DFT results

DFT-r2SCAN gives V_Zn in the near-interface region of an amorphous Al₂O₃/amorphous InGaZn₄O₇ heterostructure (in the amorphous InGaZn₄O₇, 2.4 Å away from interface 1) (remark: one site in one model; shallow levels aren't counted; includes a wider rearrangement of the stack) an only stable charge state within the gap of amorphous InGaZn₄O₇ of -2 e. r2SCAN-D4//ωB97X-D3(BJ) predicts that the electron-induced loss of a singly charged bromine cation from gas-phase SiHClBrI leaving neutral SiHClI and 2 free electrons (remark: not checked against measurements) has a thermochemical threshold at 0 K of 15.58 eV. DFT-r2SCAN predicts that an In atom (with a share of the trapped electrons; neighbours O at 2.16, 2.21, 2.22 and 2.34 Å; nearest metal In at 2.83 Å; 3.59 Å from the defect) at interstitial H (charge -1; as a hydroxyl; nearest metals Zn at 2.3 Å, In at 2.6 Å, In at 2.7 Å, In at 3.0 Å and In at 3.0 Å) in amorphous 2:1:1 indium-gallium-zinc oxide (remark: not checked against measurements; a learned potential made the glass; it may ionize in a larger cell; metals trap two of the electrons, and in HSE06 such forms are almost never as stable as charge +1; without the cell's charged background, about 0.2 eV higher per unit of positive charge; with the core hole its sign may differ) has a ΔE_B(In 1s, initial state) with respect to the pristine-film In average of 0.03 eV and an initial-state In 1s core-level binding energy shift relative to the same atom in the defect-free structure of -0.27 eV. B2GP-PLYP-D3(BJ)//ωB97X-D3(BJ) predicts that the gas-phase dissociation SnMeBr3 → SnMeBr2 + Br (remark: not checked against measurements) has a 0 K bond dissociation energy of 3.19 eV.